DFT results

## Pb$_4$Se$_3$Te(001) surface (space group P2$_1$/m, No. 11), 10.1 Å slab
hybrid DFT (HSE06) results
surface energy per unit area: 0.30 J m-2

## V2MoAu (space group P4/nmm), (100) surface, 9.2 Å film
hybrid DFT (HSE06) results
remark: doubtful: it includes the strain energy of another functional's geometry
surface energy per unit area: 2.41 J m-2

## BaZnGa (space group P63/mmc), (11-20) surface, 10.9 Å film
rev-vdW-DF2 results
remark: doubtful: it includes the strain energy of another functional's geometry
surface energy per unit area: 0.76 J m-2

## MoAs (molybdenum arsenide) (space group P-6m2, No. 187), (11-20)-oriented surface, 8.3 Å slab
DFT-LDA results
remark: doubtful: it includes the strain energy of another functional's geometry
surface energy per unit area: 2.24 J m-2